First-principles data

Calculations on Ag13Te (space group #63) with r²SCAN+rVV10 yield a volume of 17.9 Å³/atom.
With PBEsol, we obtain for Ti3VC3N (space group #214) a bulk modulus B_0 of 292 GPa.
Calculations on Be3WN4 (space group #186) with r²SCAN+rVV10 yield a volume of 8.9 Å³/atom.
With r²SCAN+rVV10, we obtain for GdBi7MnGe7Te20 (space group Cm) (remark: the magnetic order is undecided) a max. atomic moment of 7.07 μB, a μ_0M_s of 0.12 T and an energy by which FM order is favored over the best competing order of 0.0 meV per magnetic atom.
Calculations on CdAl2SiP4 (space group Pmn21) with HSE06 yield a calculated band gap of 2.41 eV.
With r2SCAN, we obtain for Hf5Al2C3 (space group #166) a bulk modulus B_0 of 156 GPa.
With r2SCAN, we obtain for Y5Hf3N8 (space group #123) a ΔE_f of -1.93 eV per atom.
With r²SCAN+rVV10, we obtain for Hg2Zn3Sn5P10 (space group #43) a bulk modulus B_0 of 73 GPa.
Calculations on the (001) surface of Ni2Pd5O12 (space group P2/m) with r²SCAN+U yield a H2O adsorption energy of -1.72 eV.
With r2SCAN, we obtain for the (112) surface of NbNi2Si2 (space group I4/mmm) (no spin) a surface energy of 2.10 J/m².
Calculations on Y3Pd6Al2 (space group Im-3m) with r2SCAN yield a total magnetic moment per atom of 0.00 Bohr magnetons per atom.
Calculations on MoSn15Ge16Si31N (space group #1) with r2SCAN yield a bulk modulus B_0 of 73 GPa.
Calculations on the (001) surface of La4Au9Ga24 (space group C2/m) with PBEsol yield a work function φ of 4.44 eV.
With HSE06, we obtain for CsThCuPo3 (space group #62) a calculated lowest direct bandgap of 1.35 eV and a calculated band gap with SOC of 0.90 eV.
With HSE06, as a correction to r²SCAN+rVV10, we obtain for the SbO(SO4)F (103) surface (space group #14) a HSE06 ionization potential of 10.13 eV and a hybrid-functional (HSE06) electron affinity at the most stable facet of 5.66 eV.
With HSE06, we obtain for Ba4TiBi4 (space group P-43n) a calculated band gap of 1.36 eV.
Calculations on BaTeO2F4 (space group #1) with r2SCAN yield a G of 22 GPa and a Young modulus of 56 GPa.
With r2SCAN, we obtain for ScTiNb2C3N (space group #11) a calculated density of 6.20 g/cm^3, a ΔE vs. competing phases of 17 meV atom⁻¹, an E_coh of 7.26 eV per atom and a N(E_F) of 0.25 per eV per atom.
Calculations on NaCu5S3 (space group #15) with r2SCAN yield a volume of 16.4 Å³/atom.
Calculations on Ge5O(AsO4)6 (space group R-3) with r²SCAN+rVV10 yield an electron band mass of 0.49 mₑ.
With r²SCAN+rVV10, we obtain for Bi3Mn2SbSeS7 (space group #8) a ΔE_f of -0.61 eV per atom.
With LDA, we obtain for CeNiGe3 (space group I4mm) a max. atomic moment of 0.56 μB, a μ_0M_s of 0.08 T, a magnitude of the spin polarisation of the Fermi-level density of states of 80 % and an energy by which FM order is favored over the best competing order of 5 meV per magnetic atom.
With r2SCAN, we obtain for Fe3Al2 (space group #47) a calculated density of 5.93 g/cm^3, a ΔE vs. competing phases of 71 meV atom⁻¹, an E_coh of 4.40 eV per atom and a N(E_F) of 0.63 per eV per atom.
With r2SCAN, we obtain for Ni5CuB6 (space group #38) a ΔE_f of -0.14 eV per atom.